Simulation summary

1. NbNi8Rh4W3 (space group I4/mmm): MACE-MPA-0 (machine-learned potential) transverse speed of sound in a polycrystal 2.977 km/s, elastic Debye temperature 421.5 K
2. ordered CdSe0.25Te0.5S0.25 (space group Pm): Stillinger-Weber (force field) transverse speed of sound in a polycrystal 2.115 km/s, elastic Debye temperature 225.8 K
3. ordered W0.25Mo0.75P1.5Sb0.5 (space group Cm): DFT (PBEsol) transverse speed of sound in a polycrystal 3.795 km/s, elastic Debye temperature 496.7 K
4. NaLiB12C2 (space group Pm): PET-MAD-S 1.6 (machine-learned potential) transverse speed of sound in a polycrystal 8.268 km/s, elastic Debye temperature 1367 K